DFT results

formula	symmetry	case	method	remark	result
3C-carborundum	No. 216	H interstitial adjacent to a P dopant on a Si site, 3C polytype, charge +1, spin 1/2, about C3v symmetry, nucleus: C with 1 H at 1.09 Å and 3 Si at 1.86 Å, 2.82 Å from the atom with the most spin	HSE06	this charge is never the stable one	isotropic ¹³C hyperfine coupling constant 39.0 MHz; axial component b of the carbon-13 hyperfine tensor (A∥ = a + 2b) 6.23 MHz; spin-up minus spin-down electron count in the atom's Voronoi cell 0.047 electrons; PAW-sphere s spin population of the atom 0.006 electrons; p-orbital spin population in the atom's PAW sphere 0.034 electrons
C	Fd-3m	Mg on C's site next to a vacancy of C, charge -2, spin 1, about D3d symmetry, nucleus: C with 4 C at 1.53 to 1.55 Å, 2.42 Å from the atom with the most spin, mean of 12 alike	PBEsol on HSE06 geometries	-	isotropic ¹³C hyperfine coupling constant 5.23 MHz; axial component b of the carbon-13 hyperfine tensor (A∥ = a + 2b) 1.13 MHz; spin-up minus spin-down electron count in the atom's Voronoi cell 0.016 electrons